First-principles data

[MS0] monoclinic Cu2GaS3 (Cm): calculated band gap = 0.00 eV
[rVV10] rhombohedral ClFISc (R3m): energy of formation = -2.54 eV per atom